Calculated properties

With HSE06, we obtain for Sb on the Zn site in ZnO (charge +2, spin 1/2, about C3v symmetry, nucleus: Zn with 4 O at 1.96 to 2.05 Å, 5.16 Å from the atom with the most spin) (remark: this charge is never the stable one; the isotropic part lacks core polarization) an isotropic ⁶⁷Zn hyperfine coupling a of 2.23 MHz and an axial ⁶⁷Zn hyperfine coupling b (A∥ = a + 2b) of 0.23 MHz.
Calculations on Zn on In's site in InGaZnO4 in P2/m (Ga and Zn ordered in rows, charge +1, spin 1, on the In site with 6 O at a mean 2.19 Å, about Cs symmetry, nucleus: Zn with 4 O at 1.95 to 2.06 Å, 2.06 Å from the atom with the most spin, mean of 2 alike) with r²SCAN on HSE06 geometries (remark: the isotropic part lacks core polarization) yield an isotropic ⁶⁷Zn hyperfine coupling a of -14.3 MHz and an axial ⁶⁷Zn hyperfine coupling b (A∥ = a + 2b) of 2.98 MHz.